We ran r2SCAN, against HSE06's band edges on a Fe atom occupying a Si lattice site in forsterite (magnesium orthosilicate) and found that its EC − ED is 5.06 eV, its acceptor level position above Ev is 2.68 eV, its distance of the deepest charge transition level from the closer band edge is 2.68 eV, its defect luminescence band maximum is 2.77 eV and its classical barrier for nonradiative carrier capture is 1.55 eV.
We ran r2SCAN+rVV10, against HSE06's band edges on an interstitial Br atom in Bi1 Sb3 Te6 (space group R-3m) and found that its EC − ED is 0.41 eV, its acceptor level position above Ev is 0.12 eV and its distance of the deepest charge transition level from the closer band edge is 0.12 eV.
We ran r2SCAN, against HSE06's band edges on an O self-interstitial in scheelite scandium vanadate and found that its EC − ED is 2.77 eV, its acceptor level position above Ev is 2.55 eV and its distance of the deepest charge transition level from the closer band edge is 1.43 eV.
We ran r2SCAN, against HSE06's band edges on a Sb atom occupying an O lattice site in cuprite (cuprous oxide) and found that its EC − ED is 1.10 eV, its acceptor level position above Ev is 1.60 eV and its distance of the deepest charge transition level from the closer band edge is 0.93 eV.
We ran r2SCAN, against HSE06's band edges on interstitial Mg in K2Zn2O3 (space group P21/c) and found that its EC − ED is 0.52 eV and its distance of the deepest charge transition level from the closer band edge is 0.52 eV.
When an As atom occupying a S lattice site in ordered GeSe0.25S0.75 (space group P-1) is calculated with r2SCAN+rVV10, against HSE06's band edges, the EC − ED is 1.50 eV, the acceptor level position above Ev is 0.14 eV and the distance of the deepest charge transition level from the closer band edge is 0.14 eV.
We ran r2SCAN+rVV10, against HSE06's band edges on a Sn atom occupying a Te lattice site in ZnTe (zinc telluride) (space group P6422) and found that its EC − ED is 1.00 eV, its acceptor level position above Ev is 0.61 eV and its distance of the deepest charge transition level from the closer band edge is 0.61 eV.
When an interstitial H atom in Mg1 N4 Ta2 (space group Cmcm) is calculated with a hydrogen-like model (on r2SCAN's band mass) (remark: a hydrogen-like estimate), the EC − ED is 0.00 eV and the distance of the deepest charge transition level from the closer band edge is 0.00 eV.
When an As atom occupying a Te lattice site in Si19 Te8 (space group R3c) is calculated with r2SCAN, against HSE06's band edges, the EC − ED is 1.02 eV, the acceptor level position above Ev is 0.39 eV and the distance of the deepest charge transition level from the closer band edge is 0.39 eV.
We ran r2SCAN, against HSE06's band edges on an interstitial Fe atom in wolframite-type magnesium molybdate (space group P2/c) and found that its EC − ED is 0.52 eV and its distance of the deepest charge transition level from the closer band edge is 1.69 eV.
We ran a hydrogen-like model (on r2SCAN+rVV10's band mass) on a Cl atom occupying an As lattice site in As2 Bi4 S3 (space group P-3m1) (remark: a hydrogen-like estimate) and found that its EC − ED is 0.00 eV and its distance of the deepest charge transition level from the closer band edge is 0.00 eV.
When V on In's site in wurtzite InP (space group P63mc) is calculated with r2SCAN, against HSE06's band edges, the EC − ED is 1.38 eV and the distance of the deepest charge transition level from the closer band edge is 0.03 eV.
We ran a hydrogen-like model (on r2SCAN+rVV10's band mass) on an interstitial Ga atom in ordered Mg0.25Hg0.5Cd0.25S (space group I-42m) (remark: a hydrogen-like estimate) and found that its EC − ED is 0.01 eV and its distance of the deepest charge transition level from the closer band edge is 0.11 eV.
When an interstitial Zn atom in Al2 Si1 Te1 (space group I-42d) is calculated with r2SCAN, against HSE06's band edges, the EC − ED is 0.79 eV and the distance of the deepest charge transition level from the closer band edge is 0.79 eV.
We ran r2SCAN, against HSE06's band edges on Fe on Ge's site in chalcopyrite ZnGeP2 (space group I-42d) and found that its EC − ED is 1.73 eV, its acceptor level position above Ev is 0.48 eV, its distance of the deepest charge transition level from the closer band edge is 0.56 eV, its defect luminescence band maximum is 1.25 eV and its classical barrier for nonradiative carrier capture is 5.08 eV.
When a Sr atom occupying a La lattice site in La1 P7 (space group P21/c) is calculated with r2SCAN, against HSE06's band edges, the EC − ED is 1.21 eV, the acceptor level position above Ev is 0.23 eV and the distance of the deepest charge transition level from the closer band edge is 0.23 eV.
When Al vacancy in AlTaO4 (space group Pbcn) is calculated with r2SCAN, against HSE06's band edges, the EC − ED is 4.34 eV, the acceptor level position above Ev is 1.26 eV and the distance of the deepest charge transition level from the closer band edge is 1.26 eV.
When an interstitial Co atom in Hf1 O4 Zn2 (space group C2/m) is calculated with r2SCAN, against HSE06's band edges, the EC − ED is 0.29 eV and the distance of the deepest charge transition level from the closer band edge is 1.83 eV.
We ran r2SCAN+rVV10, against HSE06's band edges on interstitial Mg in Cu2MgSnTe4 (space group I-42m) and found that its EC − ED is 0.13 eV and its distance of the deepest charge transition level from the closer band edge is 0.42 eV.
We ran a hydrogen-like model (on r2SCAN's band mass) on an interstitial Zn atom in As1 Cu1 In2 S2 (space group I-4m2) (remark: a hydrogen-like estimate) and found that its EC − ED is 0.01 eV and its distance of the deepest charge transition level from the closer band edge is 0.03 eV.
We ran r2SCAN, against HSE06's band edges on interstitial Co in Bi4Si3O12 (space group I-43d) and found that its EC − ED is 1.51 eV, its acceptor level position above Ev is 3.82 eV and its distance of the deepest charge transition level from the closer band edge is 2.59 eV.
We ran r2SCAN+rVV10, against HSE06's band edges on a Sn atom occupying an As lattice site in realgar (tetraarsenic tetrasulfide) (space group P21/c) and found that its EC − ED is 1.91 eV, its acceptor level position above Ev is 1.10 eV, its distance of the deepest charge transition level from the closer band edge is 1.10 eV, its defect luminescence band maximum is 0.98 eV and its classical barrier for nonradiative carrier capture is 1.35 eV.
We ran r2SCAN, against HSE06's band edges on a missing S atom in ordered Mg0.75Zn0.25S (space group P-43m) and found that its EC − ED is 1.91 eV, its acceptor level position above Ev is 3.92 eV and its distance of the deepest charge transition level from the closer band edge is 1.91 eV.
When an interstitial Co atom in corundum-type Mg4Ta2O9 (space group P-3c1) is calculated with r2SCAN, against HSE06's band edges, the EC − ED is 0.56 eV, the acceptor level position above Ev is 5.39 eV and the distance of the deepest charge transition level from the closer band edge is 2.55 eV.
We ran r2SCAN, against HSE06's band edges on interstitial Pt in Sc3IrO6 (space group R-3) and found that its EC − ED is 3.02 eV, its acceptor level position above Ev is 1.62 eV and its distance of the deepest charge transition level from the closer band edge is 1.87 eV.
We ran r2SCAN+rVV10, against HSE06's band edges on interstitial Fe in GaAlSb2 (space group P-4m2) and found that its EC − ED is 0.26 eV and its distance of the deepest charge transition level from the closer band edge is 0.26 eV.
When an As atom occupying a S lattice site in Cd1 Cu2 Ge1 S2 Se2 (space group C2) is calculated with r2SCAN, against HSE06's band edges, the EC − ED is 0.65 eV, the acceptor level position above Ev is 0.54 eV and the distance of the deepest charge transition level from the closer band edge is 0.54 eV.
When interstitial Li in Cu6Zn3Sn3Se4S8 (space group Cm) is calculated with a hydrogen-like model (on r2SCAN's band mass) (remark: a hydrogen-like estimate), the EC − ED is 0.01 eV and the distance of the deepest charge transition level from the closer band edge is 0.01 eV.
We ran a hydrogen-like model (on r2SCAN+rVV10's band mass) on interstitial Cl in BeGeSb2 (space group I-42d) (remark: a hydrogen-like estimate) and found that its EC − ED is 0.02 eV and its distance of the deepest charge transition level from the closer band edge is 0.02 eV.
We ran r2SCAN+rVV10, against HSE06's band edges on interstitial F in Rb2US4 (space group I4/mmm) and found that its EC − ED is 0.75 eV and its distance of the deepest charge transition level from the closer band edge is 0.63 eV.
When a Bi atom occupying a Ge lattice site in Ga1 Ge1 O3 (space group P-31m) is calculated with r2SCAN, against HSE06's band edges, the EC − ED is 1.00 eV, the acceptor level position above Ev is 2.92 eV, the distance of the deepest charge transition level from the closer band edge is 1.00 eV, the defect luminescence band maximum is 1.85 eV and the classical barrier for nonradiative carrier capture is 0.95 eV.
When a Ge atom occupying a N lattice site in C20 F28 Mg1 N2 (space group P-1) is calculated with r2SCAN+rVV10, against HSE06's band edges, the EC − ED is 3.64 eV, the acceptor level position above Ev is 3.58 eV, the distance of the deepest charge transition level from the closer band edge is 1.48 eV, the defect luminescence band maximum is 2.93 eV and the classical barrier for nonradiative carrier capture is 3.31 eV.